## K2NiF4-type Ba₂ZrO₄(100) surface, 10.4-Å-thick slab
DFT (PBEsol) results
CBM depth below vacuum: 1.1 eV

## YAgS2 (P-421m), (001) surface, 16.3 Å film
r2SCAN meta-GGA results
CBM depth below vacuum: 3.4 eV

## potassium trifluorostannate(II) (KSnF₃) (R3̄, No. 148), (101̄1) facet, 5.3-Å-thick slab
HSE06 hybrid DFT results
CBM depth below vacuum: 1.1 eV

## Ca₂CdO₃(001) surface (Immm, No. 71), 5.0-Å-thick slab
DFT-LDA results
CBM depth below vacuum: 1.9 eV

## bismuth orthoborate (BiBO₃) (P2₁/c, No. 14), (100) facet, 12.4-Å-thick slab
MS-PBEl results
CBM depth below vacuum: 1.9 eV

## BeCdZnTe3 (P3m1), (11-20) surface, 8.5 Å film
mBEEF results
CBM depth below vacuum: 3.5 eV

## Pb₄Cd₂S₃Se₃(010) surface (C2/m, No. 12), 12.4-Å-thick slab
r2SCAN meta-GGA results
CBM depth below vacuum: 3.4 eV

## ordered AgCl₀.₅Br₀.₅(100) surface (Fmm2, No. 42), 5.6-Å-thick slab
N12-SX results
CBM depth below vacuum: 3.5 eV

## ordered GaSe₀.₅S₀.₅ (P2/m, No. 10), ultrathin sheet, 1 monolayer
r2SCAN+D3(BJ) results
CBM depth below vacuum: 3.6 eV

## Mg6S5Se (C2/m), (010) surface, 5.5 Å film
DFT-LDA results
CBM depth below vacuum: 4.5 eV

## CsVCl₆(110) surface (F4̄3m, No. 216), 7.1-Å-thick slab
BEEF-vdW results
CBM depth below vacuum: 6.4 eV

## ordered Mg₀.₄Zn₀.₆Te(100) surface (I4̄m2, No. 119), 6.6-Å-thick slab
HSE06 hybrid DFT results
CBM depth below vacuum: 3.4 eV

## KNa₂P(100) surface (Pmmn, No. 59), 4.9-Å-thick slab
r2SCAN+rVV10 results
CBM depth below vacuum: 2.2 eV

## InGaNAs(010) surface (Cm, No. 8), 3.7-Å-thick slab
HSE12s results
remark: doubtful: this k-mesh is coarse for a metal
CBM depth below vacuum: 3.4 eV

## Pb₃S₂Se(100) surface (Immm, No. 71), 4.2-Å-thick slab
DFT (PBEsol) results
CBM depth below vacuum: 3.2 eV

## zirconium germanate (ZrGeO₄) (P2₁/c, No. 14), (010) facet, 4.7-Å-thick slab
DFT (PBEsol) results
CBM depth below vacuum: 4.6 eV

## wolframite-type ferric vanadate(001) surface, 4.8-Å-thick slab
HSE06 hybrid DFT results
remark: not the ground state
CBM depth below vacuum: 5.6 eV

## BaSrSeTe(112̄0) surface (R3m, No. 160), 11.6-Å-thick slab
HSE06 hybrid DFT results
CBM depth below vacuum: 2.1 eV

## RbSb₂Se₄(001) surface (P1̄, No. 2), 9.3-Å-thick slab
PBEsol+D3 results
CBM depth below vacuum: 3.3 eV

## Cu₂SnBr₆, ultrathin sheet
HSE06 hybrid DFT results
CBM depth below vacuum: 5.2 eV

## Mg2Nb2O7 (C2/m), (110) surface, 15.5 Å film
DFT-LDA results
CBM depth below vacuum: 4.6 eV

## InSeO₃F(001) surface (P1̄, No. 2), 6.5-Å-thick slab
HSE06 hybrid DFT results
CBM depth below vacuum: 3.0 eV

## CdZn₄S₂Te₃(010) surface (Cm, No. 8), 4.2-Å-thick slab
HSE06 hybrid DFT results
CBM depth below vacuum: 2.9 eV

## Cu2SiSe3 (Cmc21), (100) surface, 5.7 Å film
HISS results
CBM depth below vacuum: 3.5 eV

## K₂Pt(110) surface (Fm3̄m, No. 225), 10.6-Å-thick slab
r2SCAN meta-GGA results
CBM depth below vacuum: 1.7 eV

## CdZn₄SSe₄(100) surface (I4̄m2, No. 119), 4.0-Å-thick slab
DFT (PBEsol) results
CBM depth below vacuum: 3.5 eV

## Mg2Cr2O7 (C2/m), (110) surface, 9.9 Å film
r2SCAN+rVV10 results
CBM depth below vacuum: 4.6 eV

## InNiO3 (Pnma), (001) surface, 5.1 Å film
DFT (PBEsol) results
CBM depth below vacuum: 5.5 eV

## Ga2Al2BAs5 (R3m), (11-20) surface, 5.8 Å film
HISS results
CBM depth below vacuum: 4.6 eV

## Ga2AlAsSe3 (Cm), (010) surface, 5.8 Å film
DFT-LDA results
remark: doubtful: the cell's symmetry or starting geometry may have kept it from a lower structure
CBM depth below vacuum: 4.5 eV

## tin sesquiselenide (Sn₂Se₃) (Pnma, No. 62), (001) facet, 21.4-Å-thick slab
r2SCAN+rVV10 results
CBM depth below vacuum: 4.7 eV

## YInI₆ (C2, No. 5), ultrathin sheet, 1 monolayer
r2SCAN+D3(BJ) results
CBM depth below vacuum: 4.6 eV